DFT results

tetragonal ZrAg2 (#139) by DFT-r2SCAN => computed band gap 0.00 eV
cubic SrCa3Rh (#221) by DFT-r2SCAN => density 2.857 g/cm³, mean distance to the nearest neighbour 3.061 Å, lattice constant a 5.653 Å, mean distance from the Rh site to its 6 nearest neighbours 2.826 Å
tetragonal RbKLi2Se2 (#99), (110) biaxial strain, ε = +1.5% by DFT (LDA) => energy relative to the unstrained cell 2.027 meV/atom, mean in-plane stress, positive in tension 0.889 GPa
tetragonal Ti4Zn (#139) by DFT-r2SCAN => density 5.151 g/cm³, mean distance to the nearest neighbour 2.823 Å, lattice constant a 2.883 Å, lattice constant c 19.92 Å, mean distance from the Zn site to its 8 nearest neighbours 2.784 Å
tetragonal GaAl4P5 (#82), (001) biaxial strain, ε∥ = +1.6%, ε⊥ = 0 by DFT-r2SCAN => mean distance to the nearest neighbour 2.392 Å, shortest distance from Ga to its first shell of neighbours 2.395 Å, longest distance from Ga to its first shell of neighbours 2.395 Å
cubic MgZrCuAg (#216) by DFT-r2SCAN => density of states within about 0.2 eV of the Fermi level 0.454 states/eV per atom, mean Fermi velocity 5.044 10⁵ m/s, Drude plasma energy (mean over directions) 4.252 eV, resistivity times mean free path, ρλ (mean over directions) 15.36 10⁻¹⁶ Ω m²
rhombohedral GaAlSb2 (#160), (0001) biaxial strain, ε∥ = +2.4%, ε⊥ = 0 by MS0 => computed band gap 0.15 eV
K2YO6I (Fm-3m), +1% biaxial strain in the (001) plane by DFT (LDA) => energy relative to the unstrained cell 2.692 meV/atom, mean in-plane stress, positive in tension 3.047 GPa
rhombohedral Zn5STe4 (#160) by DFT-PBEsol => energy of formation -0.44 eV/atom
monoclinic CsKWO2F4 (#8), (001) biaxial strain, ε = +1.5% by DFT-r2SCAN => volume 18.4 Å³/atom
D019 Fe3Sn, (0001) biaxial strain, ε = -2.4% by DFT-HSE06 => computed band gap 0.00 eV
rhombohedral SnB2TiO6 (#148) by HISS => computed smallest direct gap 3.922 eV